Computed values

chalcopyrite zinc tin arsenide, Sn-site Mo, 1 out of 8 / r2SCAN meta-GGA / net spin moment of the cell: 2 μB / largest spin moment on one atom: 1.448 μB
SnSi3CGe3 [Amm2] / r2SCAN meta-GGA / density of states within about 0.2 eV of the Fermi level: 0.223 states/eV per atom
intermetallic CoPdNi10 [Imm2], neutral Co-on-Ni antisite (site 4 of 7), 36-atom host supercell / r2SCAN meta-GGA / mean outward shift of the defect site's first shell of neighbours: -0.005 Å / largest shift of a host atom: 0.014 Å
Zr2NiPt [Pmc21] / HSE03 / volume: 17.9 Å³ per atom
BaLaNO [Pca2_1], neutral N interstitial, 32-atom cell, μi = μi(pure element) / r2SCAN meta-GGA / formation energy: 0.41 eV
scandium germanide (Sc3Ge4) [Cmcm], neutral Ge-site vacancy (next to 2 Ge and 7 Sc), 42-atom host supercell / r2SCAN meta-GGA / mean outward shift of the defect site's first shell of neighbours: 0.001 Å / largest shift of a host atom: 0.399 Å
intermetallic BaMg2Ag2Ga2 [R-3m], Ga-site Al, 1 out of 8 / r2SCAN+D3(BJ) / density of states within about 0.4 eV of the Fermi level: 0.506 states/eV per atom
rock salt zirconium nitride [Fm-3m], Zr-site Cr, x_Cr = 12.5% / DFT-LDA / density of states within about 0.4 eV of the Fermi level: 0.408 states/eV per atom / spin polarisation near the Fermi level: -0.38 % / net spin moment of the cell: 1.239 μB / largest spin moment on one atom: 1.514 μB
TaTi2SnSe8 [P3m1], neutral Se vacancy (site 5 of 8), 36-atom cell, from the pure elements / rev-vdW-DF2 (remark: doubtful: it includes the strain energy of another functional's geometry) / formation energy: 2.79 eV
intermetallic ZrRhAu [I4mm], Rh-site Cu, 1 out of 9 / r2SCAN meta-GGA / lattice constant a: 3.454 Å / lattice constant c: 8.822 Å / mean distance from the doped site to its 14 nearest neighbours: 3.014 Å / change in volume per atom: -0.234 %
In5AlPSb5 [P1], In-site Ga (site 2 of 5), 1 out of 20 / r2SCAN meta-GGA / calculated gap between filled and empty levels: 0.075 eV
intermetallic BaCuBi(11-20) surface [P-6m2], 4.6 Å thick film / HSE06 hybrid DFT / calculated smallest direct gap: 0.949 eV